Computed values

compound & case & theory & remark & result \\
\hline
clean monoclinic ZrO$_2$($\bar{1}$11) & ordered monolayer of the thiol C6H5F9S (R-SH → RS* + H*, R = 1H,1H,2H,2H-perfluorohexyl, H* on a surface anion), coverage 3.38 molecules nm⁻², 3 per surface cell & optB88-vdW on rev-vdW-DF2 geometries & this kind of calculation missed its lab check; such changes were mostly too negative; protons moved, so the layer isn't quite the equation's product & change in work function on coating (the step in the vacuum level, with no band bending) 0.16 eV \\
clean Ni(111) & ordered monolayer of the thiol C11H24S (R-SH → RS* + ½ H2, R = undecyl), coverage 4.81 molecules nm⁻², 1 per surface cell & BEEF-vdW on rev-vdW-DF2 geometries & this kind of calculation missed its lab check; such changes were mostly too negative & change in work function on coating -1.61 eV \\